Computed values

formula & case & theory & remark & result \\
\hline
amorphous Al2O3 with 7.2 OH per nm² & reaction SnCl4 → SnCl3* + Cl*, 1.11 nm² cell & r2SCAN+rVV10 & one patch of a glass that a learned potential made; other bonds change too; the slab has a lower form & length of the new Sn-O bond in the product 2.39 Å; length of the new Cl-Al bond in the product 2.15 Å \\
α-cristobalite SiO2(101) with 4.9 single silanols per nm² & reaction O-H* + Sn(NMe2)4 → O-Sn(NMe2)3* + HNMe2 (first ligand exchange), 1.63 nm² cell & r2SCAN+rVV10 & - & Sn-O bond length of the newly formed bond in the product 1.95 Å \\
rutile SnO$_{2}$(110), hydroxylated with 4.7 terminal OH/nm² and 4.7 bridging OH/nm² & reaction OH* + MeSO3H → O3SMe* + H2O (surface group's replacement), 1.29 nm² surface cell & r2SCAN+rVV10 & sensitive to the slab's thickness & Sn-O bond length of the newly formed bond in the product 2.13 Å \\
OH-covered wurtzite ZnO(0001) with 5.6 bridging OH groups per nm² & reaction O-H* + Sn(tBu)(NMe2)3 → O-Sn(tBu)(NMe2)2* + HNMe2 (first ligand exchange), 1.08 nm² surface cell & r2SCAN+rVV10 & the polar slab has an unscreened field & Sn-O bond length of the newly formed bond in the product 1.98 Å \\
amorphous HfO$_{2}$ surface bearing 6.7 OH groups per nm² & reaction O-H* + SnCl4 → O-SnCl3* + HCl, 1.19 nm² supercell & r2SCAN+rVV10 & one patch of a glass that a learned potential made & length of the new Sn-O bond in the product 1.92 Å \\